Computed values

transition-state theory on rev-vdW-DF2//r²SCAN+rVV10 run on methyl-terminated amorphous SiO2 with residual OH (2.8 Si-CH3 and 1.4 OH per nm²), a model of SiOCH, reaction MoOF4 → MoOF3* + F* (opening one of the surface's Si-O bonds), 1.45 nm² slab cell, gas phase at 10 Pa (remark: this method missed its lab check on sticking probabilities; a higher saddle may lie on the way; one patch of a glass that a learned potential made; the slab may have a lower form; with estimated vibrations) finished: log10 of the first-order rate constant for reaction of the adsorbed species, in s⁻¹, at 250 °C = 2.6
transition-state theory on optB88-vdW//r²SCAN+rVV10 run on a-Si3N4 surface bearing 4.3 NH2 groups and 4.3 NH groups per nm², reaction Mo(CO)6 → MoC6O6(NH2)* (in which the surface's Si-N bond parts, with what it took from the surface in brackets) at a full inhibitor layer of butylamine (bound by BuNH2 → C4H11N*; 1.7 per nm²), less one molecule per cell,, 1.16 nm² slab cell, gas phase at 10 Pa (remark: not checked against measurements; its edge-sharing tetrahedra may be unusually reactive; one patch of a glass that a learned potential made; the slab has a lower form; with estimated vibrations) finished: log10 of the first-order rate constant for reaction of the adsorbed species, in s⁻¹, at 250 °C = -0.9